First-principles data

At the PBEsol level, CaHfN$_{2}$ (space group R$\bar{3}$m) shows a volumetric mass density of 8.03 g/cm3 and an energy relative to competing phases of -146 meV atom⁻¹.

At the r2SCAN level, TlY2BiTa2O12 (space group P2/c) shows a volumetric mass density of 8.23 g/cm3 and a cohesive energy of 6.12 eV per atom.

At the r2SCAN level, Y3Ni2RuAl3 (space group P-62m) shows a volumetric mass density of 5.63 g/cm3, an energy relative to competing phases of 49 meV atom⁻¹, a cohesive energy of 4.86 eV per atom and a total DOS at the Fermi energy of 0.74 per eV per atom.

At the r2SCAN level, YRe$_{4}$P$_{2}$ (space group P4$_{2}$/mnm) shows a volumetric mass density of 13.74 g/cm3, a cohesive energy of 6.50 eV per atom and a total DOS at the Fermi energy of 0.40 per eV per atom.